compound, theory, remark, distance to the nearest Mn atom (at the step's foot) [Å], Bader charge (at the step's foot) [e], magnitude of its Hirshfeld spin moment (at the step's foot) [μB]
lone aluminum adatom at an A step on Al(111) whose edge has manganese in every second site, PBEsol, "the adatom is partly embedded, or the surface buckles under it; the added element's arrangement is assumed", 2.41, 0.29, 0.02